Computed values

At the r2SCAN50 level, LaCN2I in P21/m, no. 11 shows a computed lowest direct bandgap of 5.627 eV.
At the DFT-r2SCAN level, In2Ga3P4Sb in Imm2, no. 44 shows a computed lowest direct bandgap of 0.500 eV.
At the r2SCAN0 level, InLaF6 in R-3, no. 148 shows a computed lowest direct bandgap of 9.667 eV.
At the DFT-HSE06 level, GaBP2 in R3m (+1.5% biaxial strain in the (10-10) plane, other dimensions held) shows a computed lowest direct bandgap of 1.975 eV.
According to GW (G0W0 from r2SCAN), Mg2Zn3S4Te in R3m (+0.75% biaxial strain in the (0001) plane) has a computed lowest direct bandgap of 1.750 eV.
According to DFT-HSE06, MgCdBaTe3 in Cmcm, no. 63 has a computed lowest direct bandgap of 1.675 eV.
At the DFT-HSE06 level, Ga3Ba3Ge2SbO14 in P321, no. 150 shows a computed lowest direct bandgap of 5.135 eV.
According to HSE06+D3(BJ), Sn2ZrS3Se3 in P3m1, no. 156 has a computed lowest direct bandgap of 1.500 eV, a hole effective mass (harmonic mean over directions) of 0.545 m_e, a GH of 26.69 GPa, an E_Hill of 66.14 GPa, a C11 of 135.2 GPa and a C12 of 32.42 GPa.